compound	symmetry	case	functional	remark	result
CdO4Zn3	Cm	constrained to the Zn3GeO4 lattice	LDA	-	N(E) within ~0.2 eV of EF 0.095 states/eV per atom
Sr2ZrRuO6	C2/m	-	MS2	-	N(E) within ~0.2 eV of EF 0.265 states/eV per atom; spin polarisation near the Fermi level -100 %; largest atomic spin magnetic moment 1.422 μ_B
Ca3Pb	Pm-3m	+2% isotropic strain within the (110) plane	PBEsol	doubtful: the average over energy may be far from the value at the Fermi level itself, and can even change the other way	N(E) within ~0.2 eV of EF 0.738 states/eV per atom; ⟨vF⟩ 1.688 10⁵ m/s
In3Mg	Pm-3m	-	PBE+SOC	-	N(E) within ~0.2 eV of EF 0.388 states/eV per atom; ⟨vF⟩ 12.84 10⁵ m/s
Ge2NbSi2Ti	F222	-	PW91	-	N(E) within ~0.2 eV of EF 0.301 states/eV per atom
GeSi5Sn2	P3m1	uniaxially strained by +1% along [11-20]	PBE	-	N(E) within ~0.2 eV of EF 0.059 states/eV per atom
NbMoN2	P-3m1	-	LDA	-	N(E) within ~0.2 eV of EF 0.401 states/eV per atom; ⟨vF⟩ 5.876 10⁵ m/s
BCd2LaRu2	P4/mmm	+4.5% isotropic strain within the (001) plane	PBEsol	-	N(E) within ~0.2 eV of EF 0.509 states/eV per atom; strain energy 50.42 meV atom⁻¹; mean biaxial stress (tension positive) 9.572 GPa
PtRu	P-6m2	-	AM05	-	N(E) within ~0.2 eV of EF 1.351 states/eV per atom; ⟨vF⟩ 3.672 10⁵ m/s
Ni2Pd2PtSi3	Pm	-	PBE	-	N(E) within ~0.2 eV of EF 0.459 states/eV per atom
B2HfTi	Pmc21	-	PBEsol	-	N(E) within ~0.2 eV of EF 0.503 states/eV per atom
Al5Li3	P2/m	-	optB88-vdW	doubtful	N(E) within ~0.2 eV of EF 0.376 states/eV per atom